Simulation summary

* clean m-ZrO2 (001) surface, etch step HCl(g) → Cl (on 2 Zr) + H (on 1 O), with the surface's O-Zr formed (HCl splitting its H-Cl bond, starting over Zr and O), in-plane cell area of 1.07 nm²: RPBE//r2SCAN+rVV10 (remark: not checked against measurements; other bonds change too; the surface is metastable, as it has a lower form) energy of the same dissociation (from the separated reactants to its lowest product found, which may be bonded otherwise than in the equation) -1.62 eV
* adsorbate-free InAs(110), etch step *InCl + Cl2(g) → *InCl-Cl + Cl (on 1 As), where Cl is shared with In (Cl2 splitting its Cl-Cl bond; once the site has reacted with 1 Cl2), cell area 1.57 nm²: ωB97M-V//r2SCAN+rVV10 (remark: not checked against measurements; other bonds change too) energy of the same dissociation (from the separated reactants to its lowest product found, which may be bonded otherwise than in the equation) -2.63 eV
* pristine Ge(100) in the p(2×2) asymmetric-dimer structure, etch step Br2(g) → 2 Br (each on 1 Ge) (Br2 breaking its Br-Br bond), in-plane cell area of 1.28 nm²: rev-vdW-DF2//r2SCAN+rVV10 (remark: not checked against measurements) energy of the same dissociation (from the separated reactants to its lowest product found, which may be bonded otherwise than in the equation) -3.60 eV